DFT-r2SCAN run on Bi2 Pd1 Rh1 (P-3m1) finished: electrons per atom (filled shells, Bi 6p) = 3.1, band centre from the Fermi level (filled shells, Bi 6p) = -3.44 eV
DFT-r2SCAN run on Co1 Fe1 Mg1 P2 (I-4m2) finished: electrons per atom (filled shells, Fe 3d) = 7.2, band centre from the Fermi level (filled shells, Fe 3d) = -2.24 eV, electrons per atom (filled shells, Co 3d) = 8.1, band centre from the Fermi level (filled shells, Co 3d) = -2.55 eV, electrons per atom (filled shells, P 3p) = 3.8, band centre from the Fermi level (filled shells, P 3p) = -5.63 eV
DFT-r2SCAN run on O12 Re2 Yb5 (C2/m) finished: electrons per atom (filled shells, O 2p) = 4.9, band centre from the Fermi level (filled shells, O 2p) = -4.30 eV
DFT-r2SCAN run on B1 Co2 Ge1 Y1 (I4mm) finished: electrons per atom (filled shells, Ge 4p) = 3.0, band centre from the Fermi level (filled shells, Ge 4p) = -3.51 eV, electrons per atom (filled shells, B 2p) = 2.6, band centre from the Fermi level (filled shells, B 2p) = -3.42 eV
DFT-r2SCAN run on Ge2 Hf1 Zr3 (Fmm2) finished: electrons per atom (filled shells, Ge 4p) = 3.0, band centre from the Fermi level (filled shells, Ge 4p) = -3.00 eV
r2SCAN+U run on B2 Ni3 O8 Pt1 (C2/m) finished: electrons per atom (filled shells, O 2p) = 5.0, band centre from the valence band top (filled shells, O 2p) = -3.83 eV
r2SCAN+U run on YPuO4 (P4/mmm) finished: electrons per atom (filled shells, Y 4d) = 1.1, band centre from the valence band top (filled shells, Y 4d) = -2.98 eV, electrons per atom (filled shells, Pu 6d) = 1.4, band centre from the valence band top (filled shells, Pu 6d) = -3.61 eV, electrons per atom (filled shells, Pu 5f) = 4.6, band centre from the valence band top (filled shells, Pu 5f) = -1.69 eV
DFT-r2SCAN run on Ga1 Ru5 Ta4 (P4/mmm) finished: electrons per atom (filled shells, Ga 4p) = 2.2, band centre from the Fermi level (filled shells, Ga 4p) = -4.39 eV
r2SCAN+U run on Mn3 O12 Si3 V2 (P-1) finished: electrons per atom (filled shells, Mn 3d) = 5.2, band centre from the valence band top (filled shells, Mn 3d) = -3.37 eV, electrons per atom (filled shells, V 3d) = 3.1, band centre from the valence band top (filled shells, V 3d) = -2.52 eV, electrons per atom (filled shells, Si 3p) = 0.9, band centre from the valence band top (filled shells, Si 3p) = -6.40 eV
DFT-r2SCAN run on Mg1 Ti1 Zr3 (C2/m) finished: electrons per atom (filled shells, Zr 4d) = 3.3, band centre from the Fermi level (filled shells, Zr 4d) = -1.34 eV, electrons per atom (filled shells, Ti 3d) = 2.8, band centre from the Fermi level (filled shells, Ti 3d) = -1.20 eV
DFT-r2SCAN run on Zr2RhZn2In6 (P4/mmm) finished: electrons per atom (filled shells, Zr 4d) = 3.5, band centre from the Fermi level (filled shells, Zr 4d) = -2.05 eV, electrons per atom (filled shells, Rh 4d) = 8.5, band centre from the Fermi level (filled shells, Rh 4d) = -2.79 eV, electrons per atom (filled shells, Zn 3d) = 9.9, band centre from the Fermi level (filled shells, Zn 3d) = -7.58 eV
r2SCAN+rVV10 run on CsZnScTe2Se (Cmcm) finished: electrons per atom (filled shells, Cs 5p) = 6.0, band centre from the valence band top (filled shells, Cs 5p) = -8.68 eV, electrons per atom (filled shells, Zn 3d) = 10, band centre from the valence band top (filled shells, Zn 3d) = -7.04 eV, electrons per atom (filled shells, Sc 3d) = 1.7, band centre from the valence band top (filled shells, Sc 3d) = -2.34 eV
r2SCAN+rVV10 run on C4H10ClF2N (P21/c) finished: electrons per atom (filled shells, Cl 3p) = 5.7, band centre from the valence band top (filled shells, Cl 3p) = -0.21 eV, electrons per atom (filled shells, F 2p) = 5.3, band centre from the valence band top (filled shells, F 2p) = -4.30 eV
r2SCAN+U run on Na3Tl3PuI8 (R-3m) finished: electrons per atom (filled shells, I 5p) = 5.4, band centre from the valence band top (filled shells, I 5p) = -4.10 eV
r2SCAN+rVV10 run on Pd1 Te5 Y6 (C2/m) finished: electrons per atom (filled shells, Pd 4d) = 9.1, band centre from the Fermi level (filled shells, Pd 4d) = -3.68 eV, electrons per atom (filled shells, Y 4d) = 2.1, band centre from the Fermi level (filled shells, Y 4d) = -2.80 eV, electrons per atom (filled shells, Te 5s) = 1.6, band centre from the Fermi level (filled shells, Te 5s) = -12.50 eV
DFT-r2SCAN run on O8 Rb1 Se2 Tb1 (P-3) finished: electrons per atom (filled shells, Rb 4p) = 6.0, band centre from the valence band top (filled shells, Rb 4p) = -7.78 eV, electrons per atom (filled shells, Tb 5d) = 1.2, band centre from the valence band top (filled shells, Tb 5d) = -3.12 eV, electrons per atom (filled shells, Se 4p) = 1.4, band centre from the valence band top (filled shells, Se 4p) = -5.03 eV